Computed values

crystal & space group & system & functional & mean density of states in a window of roughly ±0.2 eV centred on E$_{F}$ [states/eV per atom] \\
\hline
La3AuZn2 & - & (110) film, about 8 Å thick, with Hg for the outermost Au & mBEEF & 0.983 \\
Ta5Rh4Pt & P4/mmm & (101) surface, 8.4 Å film & PBEsol & 0.835 \\
BaGa$_{2}$Ge$_{2}$ (barium gallium germanide) & P$\bar{3}$m1 & (10$\bar{1}$1) slab, 10.0 Å thick film & r2SCAN+rVV10 & 0.104 \\
Mg$_{4}$Ga$_{2}$N (magnesium gallium nitride) & I4$_{1}$/amd & (110) slab, 6.0 Å thick film & r2SCAN & 0.328 \\